compound  system  theory  remark  result
pristine W(110)  reaction Ru(acac)3 → C15H20O6Ru* + H* (by C-H scission; Ru(acac)3 = tris(acetylacetonato)ruthenium), surface cell area 1.48 nm², p = 10 Pa  transition-state theory on rev-vdW-DF2//r2SCAN+rVV10  this method missed its lab check on sticking probabilities; a lower path may exist; crowded by its periodic images; the adsorbed molecule has a nearly broken bond  Arrhenius activation energy of the reaction from the adsorbed state (250 °C) 1.86 eV; log10 of the rate constant of the reaction from the adsorbed state in s⁻¹ (250 °C) -3.4
methylated amorphous SiO2 with 2.8 Si-CH3/nm² and 1.4 OH/nm² (model of SiOCH)  reaction O-H* + Mn(iPr-amd)2 → O-Mn(iPr-amd)* + HiPr-amd (Mn(iPr-amd)2 = bis(N,N'-diisopropylacetamidinato)manganese) at a full inhibitor layer of (dimethylamino)trimethylsilane (bound by SiMe3(NMe2) + H* → SiC3H9* + C2H7N; 0.7 per nm²), surface cell area 1.45 nm², p = 10 Pa  transition-state theory on optB88-vdW//r2SCAN+rVV10  not checked against measurements; from a constrained structure, not a true saddle; one patch of a glass that a learned potential made; the slab may have a lower form; with estimated vibrations  Arrhenius activation energy of the reaction from the adsorbed state (250 °C) 0.29 eV; log10 of the rate constant of the reaction from the adsorbed state in s⁻¹ (250 °C) 6.5; log10 of the reverse rate constant in s⁻¹ (250 °C) 2.8; log10 of the forward rate per site in s⁻¹, ignoring the reverse reaction (250 °C) 3.1
bare (100) face of TiN  reaction Mo(CO)6 → Mo(CO)5* + CO* at a full inhibitor layer of octylphosphonic acid (bound by OctPO3H2 → PC8H18O3* + ½ H2; 5.0 per nm²), less one molecule per cell,, surface cell area 1.78 nm², p = 10 Pa  transition-state theory on optB88-vdW//r2SCAN+rVV10  not checked against measurements; a surface atom is drawn up, over an unknown barrier; from a constrained structure, not a true saddle; its electronic state is in doubt; the final products' energy is unknown; with estimated vibrations  log10 of the net rate per site in s⁻¹, ignoring competing reactions (150 °C) -76.9; log10 of the net rate per site in s⁻¹, ignoring competing reactions (250 °C) -62.6; log10 of the net rate per site in s⁻¹, ignoring competing reactions (350 °C) -52.8
amorphous HfO2 surface bearing 6.7 OH groups per nm²  reaction O-H* + Hf(NMe2)4 → O-Hf(NMe2)3* + HNMe2 (Hf(NMe2)4 = tetrakis(dimethylamido)hafnium) at a full inhibitor layer of p-toluidine (bound by toluidine + OH* → C7H8N* + H2O; 4.2 per nm²), surface cell area 1.19 nm², p = 10 Pa  transition-state theory on HSE06-D3(BJ)//r2SCAN+rVV10  not checked against measurements; from a constrained structure, not a true saddle; one patch of a glass that a learned potential made; the final products' energy is unknown; with estimated vibrations  log10 of the net rate per site in s⁻¹, ignoring competing reactions (150 °C) -71.3; log10 of the net rate per site in s⁻¹, ignoring competing reactions (250 °C) -58.7; log10 of the net rate per site in s⁻¹, ignoring competing reactions (350 °C) -50.1
pristine Cu(111)  bis(ethylcyclopentadienyl)ruthenium adsorbed on a full inhibitor layer of 1,3-diisopropylimidazol-2-ylidene (bound by IiPr → IiPr*; 1.3 per nm²), in-plane cell area 1.48 nm²  transition-state theory on r2SCAN+rVV10  not checked against measurements; with estimated vibrations  Arrhenius activation energy of molecular desorption (250 °C) 0.69 eV; log10 of the prefactor of molecular desorption in s⁻¹ (250 °C) 18.2; log10 of the rate constant of molecular desorption in s⁻¹ (150 °C) 10.0; log10 of the rate constant of molecular desorption in s⁻¹ (250 °C) 11.6; log10 of the rate constant of molecular desorption in s⁻¹ (350 °C) 12.6
pristine Ru(0001)  reaction [C6H13S]* + Ru(EtCp)2 → EtCp* + [C6H13S]Ru(EtCp) (Ru(EtCp)2 = bis(ethylcyclopentadienyl)ruthenium) at a full inhibitor layer of hexanethiol (bound by HexSH → C6H13S* + ½ H2; 5.7 per nm²), less one molecule per cell,, surface cell area 1.57 nm², p = 10 Pa  transition-state theory on optB88-vdW//r2SCAN+rVV10  not checked against measurements; an inhibitor lifts off the surface, over an unknown barrier; from a constrained structure, not a true saddle; includes a rearrangement of the surface; the top may be a constrained point on the way into the layer; with estimated vibrations  log10 of the rate constant of the reaction from the adsorbed state in s⁻¹ (250 °C) -20.2